Task: estimate the GGA-PBEsol result for Fe3CoPtNi (P4mm).
Answer: cell length a 2.642 angstrom and lattice constant c 10.12 angstrom

Task: estimate the PET-OMat-S (machine-learned potential) result for Y_Mg in monoclinic Mg1 O3 Zn2 (Cm, No. 8) (1/6 substitution).
Answer: ΔE_sub -0.92 eV